Task: estimate the HISS result for a Si dangling bond (backed by three O) with added OH near the interface of nitrided SiO2 on Si(001) (5.9 Å into the amorphous SiO2 from interface 1) (remark: one site in one model; shallow levels aren't counted; a lower structure may be missing).
Answer: equilibrium charge state for any Fermi level position in the Si gap 0.00 e